DFT results

r2SCAN+rVV10 predicts that octafluorocyclobutane adsorbed on α-cristobalite SiO2(101) with 2.4 OSiMe3 and 2.4 OH per nm² (molecularly adsorbed at 0.61 per nm²) (remark: distant slab atoms move, so it may depend on the cell's size; one of several forms of this termination) has a deformation energy of the surface of 0.22 eV, a deformation energy of the adsorbate of 0.01 eV, an interaction energy of the deformed adsorbate and surface of -0.58 eV and a nonlocal dispersion term of the adsorption energy of -0.49 eV.